Computed values

Crystal; Symmetry; System; Functional; Remark; Result
trigonal LiCsGeF6; No. 149; +3% equibiaxial strain in (0001); HISS; without LO-TO splitting; ω_max(Γ) 633 cm-1
tetragonal AgK2OI; No. 123; -; DFT-r2SCAN; -; "lowest optical phonon frequency at Γ (imaginary shown as negative) 44.85 cm-1; lattice thermal conductivity at room temperature, averaged over x, y and z 2.125 W/(m·K); lattice thermal conductivity κ⊥ (normal to c) at room temperature 1.340 W/(m·K); κL along the c axis at room temperature 3.695 W/(m·K); average lattice thermal conductivity of the isotopically pure crystal at room temperature 2.131 W/(m·K)"